First-principles data

DFT (r2SCAN) predicts that Ti substituting for Ni in amorphous Ni55W45 (site-averaged) (remark: not checked against measurements; a learned potential made the glass; only 2 sites gave a value; sites were chosen for an easy hop of the host's atom) has a binding energy to a neighbouring Ni vacancy (positive if they attract) of 0.02 eV.
HSE06 on r2SCAN+rVV10 geometries predicts that a freestanding (001)-oriented tetragonal HfO2 (P42/nmc) thin film with a thickness of 6 cation layers (each surface loses 1 O per 25 Å² cell and gains 2 F per O lost, hkl referred to a 3.6 × 3.6 × 5.2 Å cell) (remark: not checked against measurements; the film left that phase as it relaxed, and what it became depends on the search) has an excess energy per surface area (mean of both faces, relative to the crystal and free HF and H2O at 0 K) of -0.490 J/m² and an energy relative to the bulk monoclinic (P21/c) phase and free HF and H2O at 0 K of 25.2 meV per cation.
PBEsol with a finer k-mesh on r2SCAN+rVV10 geometries predicts that the TiC/o-Hf0.5Zr0.5O2/TiC stack in short circuit ((001)-oriented Pca2_1 film, Ti-terminated (111) electrodes) (8 cation planes thick, ordered alloy, rock-salt TiC strained to fit the film, abrupt single-domain model, polarization counted from cubic fluorite, polarized from bottom to top, with one O moved from the film's outermost layer into the electrode at the top interface, one per 79 Å², neutral cell) (remark: the same calculation in r2SCAN+rVV10 missed its lab check; an electrode reconstructed; the defect may be spread over several sites; the film became distorted at an interface) has an energy to move that O into the electrode of 0.39 eV.
HSE06 ΔSCF on r2SCAN+rVV10 geometries gives a Si atom (in Cl5Si2; bonded to 3 Cl and Si) of the adsorbed product of the step O-H* + Si2Cl6 → O-Si(SiCl3)Cl2* + HCl (SiCl3 = trichlorosilyl) on GaN(0001) with 75% OH and 25% H2O on the top-layer Ga sites (adsorbed at an areal density of 0.95/nm²) (remark: not checked against measurements; the slab has an unscreened polarization field; the surface is metastable, as it has a lower form; the product may have lower forms) a core-level Si 2p3/2 binding-energy shift (relative to Si bonded to 3 Cl and Si in gaseous Si2Cl6) of -1.67 eV.
BEEF-vdW on rev-vdW-DF2 geometries predicts that an ordered monolayer of the alcohol C12H26O (R-OH → RO* + ½ H2, R = dodecyl) on bare RuAl(110) (3.99 molecules per nm², 1 per cell) (remark: not checked against measurements; r2SCAN+rVV10's magnetism here may be an artefact) has a reaction energy per molecule (from the uncoated surface and the gas, negative if favourable) of -1.59 eV and a work function of the uncoated surface of 4.90 eV.
LAK on r2SCAN geometries gives InGaZnO4 (space group R3m) doped with 1.4×10²¹ cm⁻³ Re on 11.1% of the In sites (ordered uncharged dopants in a crystal with separate gallium and zinc layers, r2SCAN-optimized lattice of the undoped material, spin-orbit effects ignored) (remark: not checked against measurements) a Fermi level above the conduction band edge (undoped host with as many electrons in rigid bands) of 1.309 eV and a density of states at the Fermi level (undoped host with as many electrons in rigid bands) of 2.1e+21 per eV per cm³.
RPBE//rev-vdW-DF2 predicts that atomic H adsorbed on Ir(111) precovered with 2.5 (Cp) per nm² (1.61 nm² cell) (remark: the same calculation in rev-vdW-DF2 missed its lab check on clean surfaces; the clean surface's cell may differ in width) has a change in adsorption energy from the clean surface (positive if weaker) of 0.08 eV.
HSE06 on r2SCAN geometries gives an O atom (bonded to 3 Zn at 1.90 to 1.94 Å) in indium zinc oxide (amorphous, 1 In per 3 Zn) (no defects, quench #5) (remark: such values missed their lab check; a learned potential made the glass) a quadrupole coupling C_Q of ¹⁷O of 3.58 MHz.
rev-vdW-DF2 gives CH3(ads) on TiSi2(111) (C54 phase, Si-terminated, precovered with CH3CH(CH3)O at 4.4 × 10¹⁴ cm⁻²) (supercell area of 1.36 nm²) (remark: the surface itself rearranges; the layer rearranges into a higher form than its reference, and a lower one may exist; an adsorbed state may be short-lived; the layer has a lower arrangement that the search missed; the search may have missed a lower arrangement of the layer) a shortest bond from adsorbate C to surface Si of 1.90 Å and a C-H bond length within the adsorbate of 1.10 Å.
r2SCAN with a full core hole gives an O atom (neighbours Ga at 1.89 Å (which has 4 O), Zn at 2.00 Å (4 O), Ga at 2.03 Å (5 O), In at 2.24 Å (6 O)) in amorphous In-Ga-Zn oxide (In:Ga:Zn = 2:2:1) (defect-free, quenched sample 7, 1 eV broadening, energy scale calibrated to ZnO's measured peak) (remark: such values missed their lab check; a learned potential made the glass) an onset of the O K-edge absorption (where the cross-section reaches 0.25 Mb) of 532.74 eV, a centroid of the O K-edge absorption (over 528 to 548 eV) of 538.55 eV, a peak energy of the O K-edge absorption (1st of 3 peaks) of 535.5 eV, a peak energy of the O K-edge absorption (2nd of 3 peaks) of 538.5 eV and a peak energy of the O K-edge absorption (3rd of 3 peaks) of 541.9 eV.
DFT (r2SCAN) gives an interstitial O atom near the interface of Al2O3 with Al0.25Ga0.75N(0001) (3.8 Å into a-Al2O3 from interface 1, Ga-face Al0.25Ga0.75N(0001)/a-Al2O3, bonded to 2 Al + 1 O for q = 0, to 3 Al for q = -2) (remark: one site in one model; shallow levels aren't counted) a stable charge with the Fermi level at the VBM of Al0.25Ga0.75N of 0.00 e and a stable charge with the Fermi level at the CBM of Al0.25Ga0.75N of -2 e.
RPBE on r2SCAN geometries gives La on Re's site in Re (P63/mmc) (remark: not checked against measurements; may not be converged with the cell's size) a solution energy (against bulk La) of 3.96 eV.
DFT (r2SCAN) gives an O atom (neighbours Ga at 1.86 Å (which has 4 O), Ga at 1.94 Å (4 O), Zn at 2.10 Å (4 O), Zn at 2.25 Å (5 O); 2.4 Å from the defect) at an O vacancy holding one H (charge +1; as H on metal; the missing O was bonded to 1 Ga and 2 Zn; nearest metals Zn at 2.0 Å, Ga at 2.1 Å, Zn at 2.3 Å, Ga at 2.9 Å and Ga at 3.2 Å) in gallium zinc oxide (amorphous, 1 Ga per 1 Zn) (remark: such values missed their lab check; a learned potential made the glass; the sign means little, as η is near 1) a quadrupole coupling C_Q of ¹⁷O of 2.07 MHz and a field-gradient asymmetry η of 0.84.
G0W0@ωB97X-D3(BJ)//ωB97X-D3(BJ) predicts that gaseous Si(OMe)2 (name: dimethoxosilicon) (remark: not checked against measurements) has a binding energy of occupied level 11 (counted from the highest, with levels of like energy grouped) of 22.7 eV and a binding energy of occupied level 12 (counted from the highest, with levels of like energy grouped) of 31.2 eV.
RPBE//r2SCAN+rVV10 gives the etch step Cl2(g) → Cl (on 1 O and 2 Zr) + Cl (on 1 Zr) (Cl2 breaking its Cl-Cl bond) on bare monoclinic ZrO2(001) (1.07 nm² cell) (remark: not checked against measurements; the molecule's bond ends only stretched, and its full parting wasn't followed; the surface is metastable, as it has a lower form) a reaction energy (from the separated reactants to the product) of 0.01 eV.
rev-vdW-DF2 gives the transition state for diffusion of H into the Al-terminated NiAl(100) surface (the most weakly bound atom of an adsorbed layer of 10.6 H atoms/nm² (7 per cell), with the others left on the surface, between its most stable site on the surface and that up to 2.15 Å deep) a height of H above the clean surface's top atoms of -0.08 Å, a distance from H to the nearest Ni of 1.57 Å, a distance from H to the nearest Al of 1.80 Å, a distance from H to the nearest other H of the layer of 2.50 Å and a Bader charge of H of -0.65 e.
LAK on r2SCAN geometries predicts that a Ga atom (bonded to 4 O; 3.59 Å from the defect) at an O vacancy (charge 0; the missing O was bonded to 2 Ga and 1 Zn; nearest metals Ga at 1.5 Å, Ga at 1.6 Å, Zn at 3.3 Å, Ga at 3.3 Å and Ga at 3.5 Å) in amorphous Ga-Zn oxide (Ga:Zn = 2:1) (remark: such values missed their lab check; a learned potential made the glass) has a quadrupole coupling C_Q of ⁷¹Ga of -15.3 MHz.
DFT (r2SCAN) gives an In atom (neighbours O at 2.08, 2.12, 2.15 and 2.30 Å; H at 1.82 Å; nearest metal Ga at 3.18 Å; 1.82 Å from the defect) at an O vacancy holding two H (charge 0; as two H on metals; the missing O was bonded to 2 In and 2 Ga; nearest metals Ga at 2.2 Å, In at 2.3 Å, In at 2.4 Å, Ga at 2.5 Å and In at 3.4 Å) in amorphous In-Ga-Zn oxide (In:Ga:Zn = 2:3:1) (remark: such values missed their lab check, which had only other elements; a learned potential made the glass) a quadrupole coupling C_Q of ¹¹⁵In of 136 MHz and a field-gradient asymmetry η of 0.45.
ωB97M-V//r2SCAN+rVV10 gives pyridine adsorbed on InP(100)-(2×2), ending in P dimers with one H each (non-dissociative adsorption, θ = 0.72 nm⁻²) (remark: not checked against measurements) an adsorption energy (negative if bound) of -0.77 eV.
hybrid DFT (HSE06) predicts that Si-site Hf next to Si-site C in alpha-quartz silicon(IV) oxide (P3_221) (charge +1, spin 1/2, about C1 symmetry, nucleus: Si with 4 O at 1.61 to 1.62 Å, 3.94 Å from the atom with the most spin) (remark: the isotropic part lacks core polarization) has an isotropic ²⁹Si hyperfine coupling a of 1.08 MHz and an axial ²⁹Si hyperfine coupling b (A∥ = a + 2b) of -0.24 MHz.
r2SCAN ΔSCF gives Hf on La's site next to a vacancy of La in hexagonal La2O3 (P-3m1) (charge -2, on the O site with 4 La at 2.37 to 2.45 Å, atom: O with 3 La at 2.29 to 2.32 Å, 2.5 Å from the defect) (remark: such values missed their lab check) a core-level O 1s binding-energy shift (relative to the same site in the perfect crystal) of -0.57 eV, a core-level O 1s binding-energy shift (relative to the mean over O's sites in the perfect crystal) of -0.44 eV, an initial-state part of the O 1s shift (relative to the same site in the perfect crystal) of -0.54 eV and a final-state (screening) part of the O 1s shift (relative to the same site in the perfect crystal) of -0.03 eV.
rev-vdW-DF2//r2SCAN+rVV10 predicts that the reaction Sc* + 3 F* + 2 CO(g) → Sc vacancy + ScF3(CO)2(g) at a top Sc atom (originally bonded to 6 F) on ScF3(100) surface at a six-coordinate site (1.62 nm² supercell) (remark: not checked against measurements; includes a rearrangement of the surface; the vacancy's form may be peculiar to r2SCAN+rVV10) has an overall reaction energy per atom removed of 3.31 eV.
r2SCAN+rVV10 gives the removal of one surface atom as Zr(g) on H/ZrN(100) with 14.3 H atoms nm⁻² adsorbed on the originally clean surface (0.84 nm² supercell) (remark: not checked against measurements; a rebuilt layer, which a real surface needn't reach; an upper bound) a removal energy (at the easiest site found, with any ligands taken from the surface) of 8.75 eV.
r2SCAN+rVV10 predicts that a shorted capacitor of monoclinic (P21/c) Hf0.5Zr0.5O2 (001) between RuAl(110) electrodes (8 cation planes thick, ordered alloy, clamped to the polar phase's lattice, twofold axis a along the polar phase's long axis, CsCl-type RuAl strained to fit the film, abrupt single-domain model, at the narrower of its two interfaces) (remark: not checked against measurements) has an areal density of contacts from the film's Hf to the electrode's Ru of 7.6 per nm², a shortest length of contacts from the film's Hf to the electrode's Ru of 2.66 Å, a mean length of contacts from the film's Hf to the electrode's Ru of 3.10 Å, an areal density of contacts from the film's Hf to the electrode's Al of 5.0 per nm², a shortest length of contacts from the film's Hf to the electrode's Al of 2.87 Å and a mean length of contacts from the film's Hf to the electrode's Al of 3.00 Å.
r2SCAN+rVV10 gives a C atom (bonded to 3 H and C; C-C 1.54 Å; one of 3 alike) of intact adsorbed W(NtBu)2(NMe2)2 on bare (0001)-oriented β-Si3N4 surface (adsorbed at an areal density of 0.67/nm²) (remark: the surface is metastable, as it has a lower form; partly dissociated, with a bond stretched by over 18%) a bond length C-H of 1.09 Å and a height above the adsorbate-free surface's top heavy atom of 4.6 Å.
ωB97M-V/SMD//B3LYP-D4 predicts that TS1 (TaO(OH)2-OTaO(OH)2 + HF, Ta–O cleavage, Ta2O5 cluster model, aq.) (2 further explicit waters, etchant at 1 mol/L, a path on which the metal first binds the new group; at this point: Ta-F forms and H transfer) has a Ta-O Wiberg bond order (bond to the leaving group) of 0.90, an intrinsic atomic orbital charge on the central Ta of 1.99 e, an intrinsic atomic orbital charge on the leaving O of -0.82 e and a Ta-F Wiberg bond order (forming bond) of 0.10.
DFT (r2SCAN) gives an O atom (bonded to 3 Ga; to 2 Ga and 1 Zn without the defect; 3.24 Å from the defect) at an O vacancy (charge +2; the missing O was bonded to 3 Ga; nearest metals Ga at 2.1 Å, Ga at 2.6 Å, Ga at 2.7 Å, Ga at 2.9 Å and Ga at 3.8 Å) in amorphous Ga-Zn oxide (Ga:Zn = 5:1) (remark: not checked against measurements; a learned potential made the glass; includes a lasting rearrangement of the glass; without the cell's charged background, about 0.2 eV higher per unit of positive charge; with the core hole its sign may differ) an initial-state O 1s binding-energy shift (relative to its element's mean in the defect-free film) of -0.06 eV and an initial-state O 1s binding-energy shift (relative to the same atom without the defect) of 0.24 eV.
RPBE on r2SCAN geometries gives Y in solid solution in hexagonal titanium diboride (TiB2) (P6/mmm) (chemical-potential range limited by precipitation of the pure elements or by vacancies forming spontaneously, without other compounds as competing phases) (remark: the same calculation in r2SCAN missed its lab check; may not be converged with the cell's size; this route is in doubt) an equilibrium activation energy of diffusion by Ti vacancies, from its most stable site (Ti-rich) of 10.59 eV and an equilibrium activation energy of diffusion by Ti vacancies, from its most stable site (B-rich) of 7.48 eV.
RPBE//r2SCAN+rVV10 predicts that the reaction Al(SCH3)2* + F* → Al vacancy + AlF(SCH3)2(g) at a top Al atom (originally bonded to 3 O and 3 F) on fluorinated alpha-Al2O3(0001), 15.3 F/nm² (1.37 nm² supercell) (remark: not checked against measurements; a state may be metastable) has a desorption energy of the etch product of -0.47 eV.
rev-vdW-DF2 predicts that atomic Si adsorbed on Si-terminated Mo3Si(110) precovered with 11.8 O per nm² (supercell area of 1.35 nm²) (remark: the surface itself rearranges; the layer rearranges into a higher form than its reference, and a lower one may exist; the layer has a lower arrangement that the search missed) has a shortest bond from adsorbate Si to surface Si of 2.34 Å and a shortest bond from adsorbate Si to surface Mo of 2.68 Å.
hybrid DFT (HSE06) gives Zr-site Al next to Hf-site Al in hafnium zirconate (HfZrO4) (Pc) (polar orthorhombic phase, Hf and Zr in alternate (001) planes, charge -1, spin 1/2, about C1 symmetry, nucleus: O with 1 Al at 1.95 Å, 1 Hf at 2.04 Å and 1 Zr at 2.17 Å, 2.46 Å from the atom with the most spin) (remark: this charge is never the stable one) a principal ¹⁷O hyperfine value (smallest in size) of -2.60 MHz, a principal ¹⁷O hyperfine value (middle in size) of -2.98 MHz, a principal ¹⁷O hyperfine value (largest in size) of -52.7 MHz and a core-polarization part of the isotropic ¹⁷O hyperfine coupling of 13.9 MHz.
PBEsol ΔSCF on r2SCAN+rVV10 geometries predicts that a surface O atom (bonded to H and 2 Ti; 1.2 Å below the adsorbate-free surface's top heavy atom) beside intact adsorbed SiF4 on hydroxylated anatase TiO2(001) at a terminal OH coverage of 4.7 nm⁻² (adsorbed at an areal density of 0.78/nm²) (remark: its lab check passed, but had no case like this; the real surface's full reconstruction is left out) has a core-level O 1s binding energy (from the vacuum level of the adsorbate-free surface, calibrated to one measured line) of 536.99 eV and a core-level O 1s binding-energy shift (relative to the substrate's own line) of 1.30 eV.